Simulation summary

[r2SCAN+U] orthorhombic MnFeO3 [Ibca, no. 73]: E_form = -1.8 eV atom⁻¹
[PBEsol+DMFT at 600 K with a fixed double counting, paramagnetic] tetragonal V2CrC2 [I4/mmm, no. 139], double counting: fixed, bands: pbesol, kelvin: 600: DMFT bandgap Eg in the PM phase = 0.0 eV, max. long-lived local moment mz (DMFT, PM phase) = 2.79 Bohr magnetons, max. local √⟨m_z²⟩ (DMFT) = 3.24 Bohr magnetons
[r2SCAN] trigonal Ba2O [P3m1, no. 156]: E_form = -1.7 eV atom⁻¹
[r2SCAN+U+rVV10] triclinic Bi3NiO6 [P-1, no. 2]: calculated electronic band gap = 1.6 eV
[r2SCAN+rVV10] tetragonal Cu2Mn3Te4 [I-42m, no. 121]: atomic volume = 26 A^3/atom
[r2SCAN] orthorhombic LuSbO4 [Pnnm, no. 58], spin-restricted: density ρ = 7.42 g/cm^3, cohesive energy (E_coh) = 5.57 eV atom⁻¹
[r2SCAN] monoclinic Lu2Zn2O5 [C2/c, no. 15]: E_form = -2.7 eV atom⁻¹
[r2SCAN] monoclinic AgGa2ZrO6 [P2/m, no. 10]: net spin moment = 0.0 μB/atom
[r2SCAN] Ta2NbO8 [C2/m], interstitial Li (remark: may include the filling of a band): binding energy (BE) of one additional Li atom = 1.89 eV, single-Li insertion potential = 1.89 V
[r2SCAN+U] rhombohedral MnReF6 [R-3, no. 148]: density ρ = 5.20 g/cm^3
[r2SCAN] (001)-oriented tetragonal LaCo surface [I41/amd, no. 141]: surface energy γ = 0.5 J/m^2
[HSEsol] tetragonal Cs2Cd5Te6 [P-4m2, no. 115]: calculated minimum vertical gap between the valence and conduction bands = 1.24 eV, calculated Eg^SOC = 1.09 eV, density ρ = 5.38 g/cm^3, energy above the convex hull of competing phases = 84 meV atom⁻¹
[r2SCAN] TaBeB [I41md]: density ρ = 11.27 g/cm^3, energy above the convex hull of competing phases = -85 meV atom⁻¹, cohesive energy (E_coh) = 6.71 eV atom⁻¹, DOS(EF) = 0.04 per eV per atom
[r2SCAN+U+rVV10] monoclinic Sb2O3 (antimony sesquioxide) [C2/c, no. 15]: E_form = -1.4 eV atom⁻¹ [measured: Sb4O6 (phase not stated): formation enthalpy = -1418.1 kJ/mol (298 K)]
[r2SCAN] hexagonal WB6 [P63/mmc, no. 194]: density ρ = 7.46 g/cm^3, energy above the convex hull of competing phases = 48 meV atom⁻¹, cohesive energy (E_coh) = 6.58 eV atom⁻¹, DOS(EF) = 0.04 per eV per atom
[r2SCAN] trigonal Na3Y2TiSe6 [P-3m1, no. 164]: atomic volume = 24 A^3/atom